Calculated properties

r2SCAN run on V3GeC [Cmcm] finished: mean Bader basin volume (V) = 10.1 Å³, mean Bader basin volume (Ge) = 18.5 Å³, mean Bader basin volume (C) = 10.8 Å³
r2SCAN+rVV10 run on monoclinic Rb3AmP2S8 [P2_1] finished: mean Bader basin volume (Rb) = 27.6 Å³, mean Bader basin volume (Am) = 20.0 Å³, mean Bader basin volume (P) = 9.8 Å³, mean Bader basin volume (S) = 30.9 Å³
r2SCAN run on monoclinic Pd2Ag5Au4 [P2/m] finished: mean Bader basin volume (Pd) = 15.5 Å³, mean Bader basin volume (Ag) = 16.7 Å³, mean Bader basin volume (Au) = 19.0 Å³
r2SCAN run on CaBe2Ge2-type TbIr2Si2 finished: mean Bader basin volume (Tb) = 15.6 Å³, mean Bader basin volume (Ir) = 23.3 Å³, mean Bader basin volume (Si) = 10.3 Å³